First-principles data

Formula, Symmetry, System, Method, Result
Cu₂Sn₃, -, "thin film exposing the (0001) face, thickness of about 13 Å, with substitution of the outermost Sn by Al", DFT-PBEsol, mean distance to the nearest neighbour 2.594 Å; height between the outermost atoms 9.914 Å; distance from a replaced site to the nearest atom of the rest of the film 2.560 Å
HfZrC (11-20) surface, "P3m1, trigonal", t_film = 6.5 Å, DFT-r2SCAN, mean distance to the nearest neighbour 2.175 Å; distance between the film's outermost nuclei 4.885 Å; shortest distance between two atoms 2.116 Å